Task: estimate the PBE+rVV10L result for orthorhombic GaAlSb2 (C222).
Answer: volume 23.7 Å^3/atom

Q: What does non-SCC DFTB (tight binding) give for zinc-blende BN (uniaxial strain ∥ [110]: -3%)?
A: The strain energy per atom is 13.07 meV/atom and the uniaxial stress (tension positive) is -23.02 GPa.